Calculated properties

Calculations on GeSn4SeTe4 (I4mm) with DFT-PBEsol (remark: doubtful: the gap is so narrow that the bands may be crossed or inverted) yield a calculated energy gap of 0.03 eV.
With DFT-HSE06, we obtain for Al3 Mo4 (P6/mmm, no. 191) (fixed Nb4Al3 cell) a calculated energy gap of 0.00 eV.
Calculations on Pd1 Pt1 Zn10 (C2/m, no. 12) with r2SCAN+SOC yield a calculated energy gap of 0.00 eV.
With DFT-r2SCAN, we obtain for Ca1 Li1 Sr1 (P4/nmm, no. 129) a calculated energy gap of 0.00 eV.
Calculations on zinc-blende BeS (biaxially strained by -1% in the (111) plane) with DD-r2SCANH yield a calculated energy gap of 4.61 eV. Experiment gives unstrained BeS (F-43m) a band gap of 5.5 eV.
Calculations on Ag4 Au2 Nb1 S4 Se4 Ta1 (Pmm2, no. 25) with DFT-HSE06 yield a calculated energy gap of 2.10 eV.
Calculations on Hf2 S3 Te1 (P3m1, no. 156) with r2SCAN+D3(BJ) yield a calculated energy gap of 0.00 eV.
Calculations on In1 Sb1 Se1 Te2 (P2_1/m, no. 11) with rSCAN (remark: doubtful: the gap is so narrow that the bands may be crossed or inverted) yield a calculated energy gap of 0.14 eV.
With DFT-HSE06, we obtain for Co1 Ir3 Sb4 Se4 (R3, no. 146) (fixed CoIr3Sb4Te4 cell) a calculated energy gap of 1.42 eV.
With DFT-HSE06, we obtain for Al7 N2 P5 (R3m, no. 160) (fixed Ga7N2P5 cell) a calculated energy gap of 1.06 eV.
With MN12-SX, we obtain for Au1 Hf1 In1 (F-43m, no. 216) a calculated energy gap of 0.84 eV.
Calculations on Ge2 S3 Se1 (Pm, no. 6) with DFT-HSE06 yield a calculated energy gap of 0.84 eV.